## monoclinic lithium guanidinate (CH4LiN3) [P2_1/c, no. 14]
r2SCAN+rVV10 results
mean Bader atomic volume of lithium: 3.2 Å3
mean Bader atomic volume of carbon: 4.9 Å3
mean Bader atomic volume of nitrogen: 16.1 Å3
mean Bader atomic volume of hydrogen: 3.4 Å3

## La3AsTe6 [Cmc21]
r2SCAN+rVV10 results
hole eff. mass (c direction): 1.4 mₑ
a-axis hole mass m_h,a: 4.1 mₑ
effective mass of holes in the b direction: 5.6 mₑ

## KTlIn2Te4 [I422]
r2SCAN+rVV10 shifted to the HSE06 gap results
n_∞: 3.00
electronic part of the relative permittivity (ε_el): 8.98
real part of the complex refractive index at 589 nm: 3.65
static electronic birefringence: 0.217
Δn(589 nm): 0.166
photon energy at which the direct absorption coefficient reaches 1 μm⁻¹: 2.05 eV

## tetragonal InIr4La2As3 [P-4m2, no. 115]
r2SCAN meta-GGA results
formation energy from the elements: -0.78 eV per atom

## tetragonal In2YCa [P4/mmm, no. 123]
r2SCAN meta-GGA results
remark: metallic, and in good metals electrons carry most of the heat
Pugh's ratio B/G: 1.89
speed of longitudinal sound waves: 3.89 km/s
transverse acoustic velocity: 2.17 km/s
average acoustic velocity: 2.41 km/s
Debye temp.: 238 K
κ_min: 0.50 W/(m K)

## MgSi [Cmcm]
r2SCAN meta-GGA results
wavelength of the reflectance dip: 670 nm
minimum reflectance of the dip: 35 %

## ZrMoSi [I4/mmm]
r2SCAN meta-GGA results
mean Bader atomic volume of zirconium: 15.0 Å3
mean Bader atomic volume of molybdenum: 16.0 Å3
mean Bader atomic volume of silicon: 20.5 Å3

## rhombohedral Sn3ZnSb4 [R3m, no. 160]
r2SCAN+rVV10 results
mean Bader atomic volume of zinc: 18.9 Å3
mean Bader atomic volume of tin: 33.8 Å3
mean Bader atomic volume of antimony: 39.8 Å3